Calculated properties

With r2SCAN+rVV10//rev-vdW-DF2, we obtain for CNH(ads) on Al3Sc(111) with Al/Sc termination (remark: the same calculation in rev-vdW-DF2 missed its lab check) a formation energy (against CH4(g), NH3(g) and H2(g)) of 2.07 eV.
With r2SCAN+rVV10, we obtain for adsorbed SiCl4 on bare W(110) (coverage 0.88 per nm², intact) (remark: at best metastable, as a reacted form is lower in r2SCAN+rVV10) a shortest bond from adsorbate Cl to surface W of 2.79 Å and a largest change in Si-Cl bond length on adsorption of 0.024 Å.
With r2SCAN+rVV10//rev-vdW-DF2, we obtain for the reaction NH3* + Br* → NH2* + HBr* on Al-terminated Al3Ti(110) (remark: the same calculation in rev-vdW-DF2 missed its lab check; a lower path, on which other bonds change too, may exist; a lower minimum lies just before the saddle) an activation barrier from the separately adsorbed reactants of 1.56 eV.
Calculations on amorphous In-Ga-Zn oxide (In:Ga:Zn = 1:1:2) with DD-PBE0 (remark: a learned potential made the glass; larger cells give narrower gaps) yield a computed gap with tail states of 3.48 eV.
Calculations on CH3CHNHCH3* → CH3CNHCH3* + H* on Rh(111) with harmonic transition-state theory on rev-vdW-DF2 (remark: this method missed its lab check on barriers) yield a log10 of the forward rate constant in s⁻¹ (200 °C) of 8.9, a log10 of the forward rate constant in s⁻¹ (300 °C) of 9.6, a log10 of the forward rate constant in s⁻¹ (400 °C) of 10.1 and a log10 of the backward rate constant in s⁻¹ (300 °C, per site at unit coverages) of 6.8.
With PBEsol ΔSCF on r2SCAN+rVV10 geometries, we obtain for a Hf atom (in Cl2HHfO; bonded to O and 2 Cl, and to 3 O of the surface) of the adsorbed product of the step O-HfCl3* + H2O → O-HfCl2(OH)* + HCl (earlier: HfCl4 binds at O-H and loses Cl as HCl) on hydroxylated α-Al2O3(0001) surface with 15.3 bridging OH groups per nm² (coverage 0.73 per nm²) (remark: not checked against measurements; the product may have lower forms; less sure for a transition metal in a compound) a core-level Hf 4f7/2 binding-energy shift (relative to Hf bonded to 4 Cl in gaseous HfCl4) of -3.38 eV.
Calculations on one Kr atom in amorphous SiOCN with 11% H (modelled as Si40O40N18C10H14) (at one cell's lowest site, centred 2.85 Å from the nearest atom of the undisturbed glass, closest contact Kr to H 2.85 Å) with r2SCAN on r2SCAN+rVV10 geometries (remark: not checked against measurements; the glass is a bond-switching model) yield a solution energy (from the free gas, negative if bound) of 0.00 eV.
Calculations on BiScO3 [R3c] with HSE06 on r2SCAN+rVV10 geometries yield a computed band gap of 4.25 eV.
Calculations on the gas-phase reaction [SrI2]2 → 2 SrI2 with ωB97M-V//PBE0-D3(BJ) (remark: not checked against measurements) yield a dissociation enthalpy at 298 K of 211.2 kJ/mol, a Gibbs energy of reaction at 298 K and 1 bar of 158 kJ/mol, a Gibbs energy of reaction at 500 K and 1 bar of 119 kJ/mol and a Gibbs energy of reaction at 700 K and 1 bar of 81 kJ/mol.
With harmonic transition-state theory on rev-vdW-DF2, we obtain for the transfer of SiCl from adsorbed cyclo[C(CH2CH3)(SiCl)CHCHCHCH] to the Si-terminated (111) face of NiSi2 to leave an adsorbed EtCp ligand (remark: this method missed its lab check on barriers; no saddle, as the path falls straight to the products) a log10 of the forward rate constant in s⁻¹ (200 °C) of 9.8, a log10 of the forward rate constant in s⁻¹ (300 °C) of 10.5, a log10 of the forward rate constant in s⁻¹ (400 °C) of 11.0 and a log10 of the backward rate constant in s⁻¹ (300 °C, per site at unit coverages) of 10.2.
Calculations on a Ga atom (bonded to 4 O; 3.37 Å from the defect) at interstitial H (charge -1; as a hydroxyl; nearest metals Zn at 2.4 Å, In at 2.7 Å, Ga at 2.7 Å, Zn at 2.7 Å and In at 2.8 Å) in amorphous mixed oxide of indium, gallium and zinc in the atomic proportions 1:3:2 with DFT (r2SCAN) (remark: not checked against measurements; a learned potential made the glass; metals trap two of the electrons, and in HSE06 such forms are almost never as stable as charge +1; includes a lasting rearrangement of the glass; without the cell's charged background, about 0.2 eV higher per unit of positive charge; with the core hole its sign may differ) yield an initial-state Ga 1s binding-energy shift (relative to its element's mean in the defect-free film) of 0.10 eV and an initial-state Ga 1s binding-energy shift (relative to the same atom without the defect) of -0.01 eV.
Calculations on the neutral loss of MoCl4(OH) from rearranged gaseous MoCl5(OH)⁺ yielding Cl⁺ with ωB97M-V//ωB97X-D3(BJ) (remark: not checked against measurements) yield a dissociation energy at 0 K of 5.24 eV.
Calculations on the reaction O-H* + Ru(tmm)(CO)3 → O-Ru(CO)3(tmm·H)* (Ru(tmm)(CO)3 = tricarbonyl(trimethylenemethane)ruthenium) at a full inhibitor layer of benzotriazole (bound by benzotriazole + OH* → C6H4N3* + H2O; 2.1 per nm²), less one molecule per cell, on amorphous SiO2 with 4.1 OH per 100 Å² of surface (1.45 nm² cell) with optB88-vdW//r2SCAN+rVV10 (remark: not checked against measurements; a lower path may exist; one patch of a glass that a learned potential made; the reference layer relaxed to a lower form; the slab has a lower form) yield a transition-state energy (relative to the separated reactants) of 0.59 eV, an activation barrier (from the adsorbed state) of 1.54 eV and a shift of the transition-state energy by the inhibitor (inhibited less uninhibited surface, each at its best site) of 0.69 eV.
With PBEsol + harmonic transition-state theory on rescaled r2SCAN geometries and vibrations, we obtain for oxygen hopping between interstitial positions in Hf [P6_3/mmc] (in the slowest direction, nearly isotropic) (remark: the same calculation in r2SCAN missed its lab check on diffusivities) a log10 of the diffusivity in m²/s (100 °C) of -35.8, a log10 of the diffusivity in m²/s (400 °C) of -22.6, a log10 of the diffusivity in m²/s (800 °C) of -16.5, an activation energy of diffusion (Arrhenius slope at 400 °C) of 2.19 eV and a log10 of the diffusion prefactor D0 in m²/s (400 °C) of -6.2.
With hybrid DFT (HSE06), we obtain for HfO2:(Gd,Ta) in the polar Pca2₁ phase, on 6.25% and 6.25% of cation sites respectively (stress-free, one quasi-random Hf28Gd2Ta2O64 cell) (remark: not checked against measurements) a lattice constant a of 5.258 Å, a lattice constant b of 5.053 Å and a lattice constant c of 5.079 Å.
Calculations on a (10-10)-oriented surface of Al5W [P6_322] (outer planes as cut: Al3W/Al4/Al3W/Al2 at depths of 0.0/1.4/2.9/4.2 Å) with RPBE//rev-vdW-DF2 (remark: not checked against measurements) yield a surface energy of 1.90 J/m².